## Hf$_3$Sn$_2$O$_{10}$ (R$\bar{3}$m), lattice parameters set to Hf$_3$Ti$_2$O$_{10}$ values
PBEsol results
theoretical bandgap: 3.1 eV

## Co$_4$Fe$_3$Ni (P$\bar{4}$m2)
SevenNet-l3i5 (machine-learned potential) results
isotropic shear modulus μ (Hill approximation): 72.82 GPa
Young's modulus (Voigt–Reuss–Hill average): 194.7 GPa
elastic constant C$_{11}$: 229.5 GPa
elastic constant C$_{12}$: 179.8 GPa
elastic constant C$_{13}$: 175.7 GPa
elastic constant C$_{33}$: 270.4 GPa

## ReB2 (P63/mmc)
PET-OMAD-S (machine-learned potential) results
V/N: 9 Å^3/atom

## CdH$_2$F$_4$ (Fddd)
HSE06 results
Θ$_D$ (elastic): 333.4 K

## Nb$_6$AlSn (Pm$\bar{3}$)
mBEEF results
V/N: 18 Å^3/atom

## rhombohedral double perovskite La$_2$MnNiO$_6$
r2SCAN results
highest spin moment of any atom: 2.978 Bohr magnetons
measured: La2MnNiO6 (double perovskite): ordered moment 3 μB (ceramic, for Mn, neutron diffraction)

## Cd9Li (Pmmm)
PBEsol results
remark: without LO-TO splitting
highest Γ-point phonon frequency: 300 cm-1

## La$_2$AsN (P4/mmm), +2.4% uniaxial deformation along [110], cell otherwise fixed
PBEsol results
strain energy: 7.292 meV per atom
σ (uniaxial, tension positive): 3.978 GPa

## Cs$_3$RhF$_6$ (R$\bar{3}$)
HSE06 results
V/N: 22 Å^3/atom

## Rb2CuCrI6 (P-3m1)
r2SCAN results
net spin moment: 0.3 μ_B/atom

## SrBiFeSnO$_6$ (R3), lattice parameters set to SrBiFeTiO$_6$ values
optB88-vdW+U results
highest spin moment of any atom: 4.251 Bohr magnetons

## Pt$_5$NiCu$_4$ (P4/mmm)
PBEsol results
average DOS within approximately ±0.2 eV of the Fermi level: 1.000 states/eV per atom
spin polarization P close to the Fermi level: -20.45 %
highest spin moment of any atom: 0.780 Bohr magnetons